gaseous IrCp(CO)(OH2) (name: aqua(carbonyl)(cyclopentadienyl)iridium) was studied in ωB97X-D3(BJ), where its energy of zero-point vibrations equals 3.223 eV. Within scalar-relativistic r2SCAN, the scandium–manganese neutral-atom pair in isolation (lowest-energy spin-unrestricted solution found) is found to have a ⟨S²⟩ value at R = 0.5 Å of 2.01, a ⟨S²⟩ value at R = 0.6 Å of 0.00, a ⟨S²⟩ value at R = 0.7 Å of 0.00, a ⟨S²⟩ value at R = 0.8 Å of 0.00, a ⟨S²⟩ value at R = 0.9 Å of 0.00 and a ⟨S²⟩ value at R = 1 Å of 0.00. Within ωB97M-V//ωB97X-D3(BJ), the gas-phase dissociation IrH(chd)⁺ → Ir(chd)⁺ + H (chd: 1,3-cyclohexadiene) (remark: not checked against measurements) is found to have a ΔE<sub>diss</sub>(0 K) of 2.24 eV. Within r2SCAN + spin-orbit coupling + Boltzmann transport with a constant mean free path, Ca<sub>2</sub>Rh<sub>5</sub>B<sub>4</sub> (#69) (r²SCAN geometry, a < b < c setting) (remark: the same calculation in r2SCAN missed its lab check) is found to have an apparent carrier concentration from the magnitude of the mean Hall coefficient at 295 K of 1.37 ×10²² cm⁻³ and a Hall mobility at 295 K divided by the mean free path in nm of 2.47 cm²/(V s). Within HSE06 on r2SCAN geometries, an O atom (bonded to 2 In and 1 Ga; 3.51 Å from the defect) at an O vacancy (charge +2; the missing O was bonded to 1 In and 2 Ga; nearest metals Ga at 2.0 Å, Ga at 2.1 Å, In at 2.2 Å, Ga at 3.2 Å and In at 3.2 Å) in amorphous In-Ga oxide (In:Ga = 3:1) (remark: such values missed their lab check; a learned potential made the glass) is found to have a C_Q(¹⁷O) of 4.45 MHz. Within RPBE, the Al adatom on the CsCl-type RhAl(100) surface with Al termination (unreconstructed surface, lowest-energy termination) (remark: the same calculation in r2SCAN missed its lab check on pure metals' adatoms; uses lower magnetic states in which it wasn't relaxed; this ideal face wouldn't be stable in equilibrium) is found to have an energy barrier to migration of 0.63 eV. SiCl(CH<sub>3</sub>)<sub>3</sub>* on Ru(0001) was studied in detailed balance with unit sticking on rev-vdW-DF2 (remark: this method missed its lab check on binding energies), where its log10(k<sub>d</sub>/s⁻¹) for desorption at 200 °C equals 9.0, its log10(k<sub>d</sub>/s⁻¹) for desorption at 300 °C equals 10.1 and its log10(k<sub>d</sub>/s⁻¹) for desorption at 400 °C equals 10.9. a H<sub>2</sub>_i molecule in a-In-Ga-Zn-O at an In:Ga:Zn atomic ratio of 5:1:6 (void-adjacent site average, E<sub>F</sub> = E<sub>CBM</sub>, vs. H<sub>2</sub>(g)) was studied in HSE (remark: a learned potential made the glass; not checked against measurements), where its E<sub>form</sub> (molecular H<sub>2</sub>, charge 0) equals 0.27 eV. Within r2SCAN ΔSCF on r2SCAN+rVV10 geometries, an Al atom (bonded to 2 C and Cl, and to 3 Mo of the surface) of intact adsorbed AlMe2Cl on clean Mo(110) (0.89 nm⁻² coverage) (remark: not checked against measurements; at best metastable, as a reacted form is lower) is found to have a vacuum-referenced Al 2p3/2 BE shift (adsorbate-free substrate's work function added) from the vapor-phase Me2AlCl value for Al with bonds to 2 C and Cl of -3.02 eV, an initial-state part of the Al 2p3/2 shift (relative to Al bonded to 2 C and Cl in gaseous AlMe2Cl, after adding the adsorbate-free surface's work function) of 0.06 eV and a final-state (screening) part of the Al 2p3/2 shift (relative to Al bonded to 2 C and Cl in gaseous AlMe2Cl, after adding the adsorbate-free surface's work function) of -3.08 eV. Within HSE06-D3(BJ)//r2SCAN+rVV10, the reaction [C5H7O2]* + HfI4 → I* + [C5H7O2]HfI3* at a full inhibitor layer of acetylacetone (enol) (bound by Hacac + OH* → C5H7O2* + H2O; 3.3 per nm²), less one molecule per cell, on amorphous HfO<sub>2</sub> with 6.7 OH/nm² (in-plane cell area 1.19 nm²) (remark: not checked against measurements; one patch of a glass that a learned potential made) is found to have a ΔE<sub>rxn</sub> (separated reactants → adsorbed products) of -0.34 eV. Within r2SCAN+rVV10, CH<sub>2</sub> on Ir(111) bearing a (2×2) quarter layer of O at fcc sites (not dissociated, surface concentration 0.98E14 cm-2) (remark: not checked against measurements; partly dissociated, with a bond stretched by over 18%; at best metastable, as a reacted form is lower in r2SCAN+rVV10) is found to have an electronic adsorption energy ΔE<sub>ads</sub>, exothermic negative of -4.12 eV. Within r²SCAN, boron at the arsenic position in GaAs (charge -2, atom: As with 4 Ga at 2.45 to 2.53 Å, 3.9 Å from the defect) is found to have a ground-state Bader charge of As of -0.68 e and a Δq<sub>Bader</sub>(As) relative to the pristine bulk of -0.01 e. Lu<sub>2</sub>Ir<sub>3</sub>Si<sub>5</sub> (#72) (structure optimized with r2SCAN, axes chosen so that b > a > c) was studied in r2SCAN + spin-orbit coupling + Boltzmann transport with a constant mean free path (remark: the same calculation in r2SCAN missed its lab check), where its ordinary R<sub>H</sub> at 295 K (H ∥ a, low-field limit, negative if electron-like) equals 12.5 ×10⁻¹⁰ m³/C, its ordinary Hall effect (OHE) coefficient in a weak b-axis magnetic field at 295 K (negative for electrons) equals -0.063 ×10⁻¹⁰ m³/C, its initial slope dρ_H/dB of the ordinary Hall resistivity at 295 K for B ∥ c (negative if electron-like) equals 5.59 ×10⁻¹⁰ m³/C and its ordinary R<sub>H</sub> at 295 K (low-field limit, directional average, negative if electron-like) equals 6.01 ×10⁻¹⁰ m³/C. rearranged, initially bare β-Ga<sub>2</sub>O<sub>3</sub>(010) with 0.7 O/nm² each replaced by 2 Br (1.37 nm² slab cell) was studied in rev-vdW-DF2//r2SCAN+rVV10 (remark: a rebuilt layer, which a real surface needn't reach), where its vacuum potential energy step change from the unmodified surface, relative to the deep-slab potential equals -0.83 eV. Within ωB97M-V//ωB97X-D3(BJ), gaseous AlH3(OMe2) (name: (dimethyl ether)trihydridoaluminium) is found to have a H 1s weight in the hole orbital created by vertical ionization of 70 %, an Al 3p weight in the hole orbital created by vertical ionization of 24 % and a root-mean-square radius of the orbital emptied on vertical ionisation of 1.7 Å. Si,C-codoped wurtzite Al<sub>0.75</sub>Sc<sub>0.25</sub>N with 4.17% of the cation sites occupied by Si and 4.17% of the anion sites by C (relaxed lattice parameters and positions (zero stress), one Al<sub>34</sub>Sc<sub>12</sub>Si<sub>2</sub>C<sub>2</sub>N<sub>46</sub> SQS, no configurational averaging) was studied in LDA (remark: the same calculation in r2SCAN+rVV10 missed its lab check), where its electromechanical coupling coefficient k_t² equals 21.6 %.